DFT results

One impact of a neutral 25 eV Ar atom on α-quartz SiO2(0001) with 9.7 geminal silanols per nm², after 6.3 exchanges per nm² of OH for Cl (incident along the normal, on a line that passes 1.52 Å from Cl 0.7 Å above the top and 1.33 Å from O 2.2 Å below the top, slab at 0 K) was studied in r2SCAN molecular dynamics (remark: one trajectory, not a mean), where its maximum depth d$_{max}$ of Ar below the topmost host atom (negative above it) equals 2.46 Å, its closest approach d$_{min}$ of the incident particle to any Cl atom equals 1.94 Å, its closest approach d$_{min}$ of the incident particle to any O atom equals 1.80 Å, its closest approach d$_{min}$ of the incident particle to any Si atom equals 2.26 Å, its highest single-atom silicon recoil energy in the target equals 1.20 eV and its highest single-atom oxygen recoil energy in the target equals 6.29 eV.